* orthorhombic ScAlN2 (Pna2_1): DFT-HSE06 Nv*K* (electrons, HSE06) 2.4, HSE06 conduction-band effective mass in the light-mass direction 0.79 m_e, HSE06 electron effective mass along the heaviest direction 2.28 m_e, min[E_CB2(k) − E_CB1(k)] for k near the CBM (HSE06) 0.30 eV, assured Nv*K* for electrons (HSE06) 2.4, assured HSE06 electron DOS effective mass 2.36 m_e
* HfGe2O6 (P42/mnm): DFT-HSE06 Nv*K* (electrons, HSE06) 1, HSE06 conduction-band effective mass in the light-mass direction 0.35 m_e, HSE06 electron effective mass along the heaviest direction 0.39 m_e, min[E_CB2(k) − E_CB1(k)] for k near the CBM (HSE06) 0.39 eV, assured Nv*K* for electrons (HSE06) 1, assured HSE06 electron DOS effective mass 0.37 m_e
* tetragonal BeAl2SiN4 (I-42m): DFT-HSE06 Nv*K* (electrons, HSE06) 1, HSE06 conduction-band effective mass in the light-mass direction 0.32 m_e, HSE06 electron effective mass along the heaviest direction 0.53 m_e, min[E_CB2(k) − E_CB1(k)] for k near the CBM (HSE06) 0.00 eV, assured Nv*K* for electrons (HSE06) 1, assured HSE06 electron DOS effective mass 0.38 m_e
* Nd2ZnPtO6 (P21/c): DFT-HSE06 (remark: without spin-orbit coupling) Nv*K* (electrons, HSE06) 2, HSE06 conduction-band effective mass in the light-mass direction 1.01 m_e, HSE06 electron effective mass along the heaviest direction 1.53 m_e, min[E_CB2(k) − E_CB1(k)] for k near the CBM (HSE06) 0.00 eV, assured Nv*K* for electrons (HSE06) 2, assured HSE06 electron DOS effective mass 1.92 m_e
* orthorhombic CaCd3O4 (Cmmm): DFT-HSE06 Nv*K* (electrons, HSE06) 1, HSE06 conduction-band effective mass in the light-mass direction 0.22 m_e, HSE06 electron effective mass along the heaviest direction 0.22 m_e, assured Nv*K* for electrons (HSE06) 1, assured HSE06 electron DOS effective mass 0.22 m_e, minimum vertical separation between the two lowest conduction bands near the CBM (HSE06, up to 5 eV) 4.48 eV
* cubic SnSb12O20 (I23): DFT-HSE06 Nv*K* (electrons, HSE06) 1, HSE06 conduction-band effective mass in the light-mass direction 0.63 m_e, HSE06 electron effective mass along the heaviest direction 0.63 m_e, min[E_CB2(k) − E_CB1(k)] for k near the CBM (HSE06) 0.20 eV, assured Nv*K* for electrons (HSE06) 1, assured HSE06 electron DOS effective mass 0.62 m_e
* triclinic Ga7AlO12 (P-1): DFT-HSE06 Nv*K* (electrons, HSE06) 1, HSE06 conduction-band effective mass in the light-mass direction 0.29 m_e, HSE06 electron effective mass along the heaviest direction 0.30 m_e, assured Nv*K* for electrons (HSE06) 1, assured HSE06 electron DOS effective mass 0.29 m_e, minimum vertical separation between the two lowest conduction bands near the CBM (HSE06, up to 5 eV) 3.09 eV
* tetragonal Ba3In2O6 (I4/mmm): DFT-HSE06 Nv*K* (electrons, HSE06) 1.1, HSE06 conduction-band effective mass in the light-mass direction 0.30 m_e, HSE06 electron effective mass along the heaviest direction 0.91 m_e, min[E_CB2(k) − E_CB1(k)] for k near the CBM (HSE06) 1.52 eV, assured Nv*K* for electrons (HSE06) 1.1, assured HSE06 electron DOS effective mass 0.41 m_e